Computed values

We ran r2SCAN meta-GGA on LaLuScAg3 (space group I4/mmm) (remark: without LO-TO splitting) and found that its highest zone-center phonon is 181 cm-1.
We ran PET-MAD-S 1.6 (machine-learned potential) on chalcopyrite ZnSnN2 (space group I-42d) (-1% biaxial strain in the (001) plane) (remark: without LO-TO splitting) and found that its highest zone-center phonon is 662 cm-1.
When Zn2SSe (space group P3m1) (+1% biaxial (0001) strain at constant perpendicular cell length) is calculated with DFT (PBEsol) (remark: without LO-TO splitting), the highest zone-center phonon is 295 cm-1.
When GeSn2 (space group P3m1) (+4.5% strain applied along the [0001] axis) is calculated with GFN1-xTB (tight binding) (remark: without LO-TO splitting), the highest zone-center phonon is 220 cm-1.